DFT results

HSE06 run on α-niobium dioxide (I41/a), C_{O} center, site 16f at 0.01 0.37 0.99 (remark: further charges may be stable; The perfect crystal gains by a distortion that a defect or a carrier set off in another calculation, so it is probably unstable at 0 K, and these numbers are for the undistorted form) finished: ZPL energy for hole capture by the -1 charge state = 0.93 eV, reorganization energy for hole capture by the q = -1 defect = 0.57 eV, average phonon energy ⟨ħω⟩ for hole trapping at a defect of charge -1 = 62 meV, lower bound on the electron–phonon coupling strength (Huang–Rhys S) for hole capture at defect charge -1 = 9.1, classical hole capture barrier (q = -1) = 0.06 eV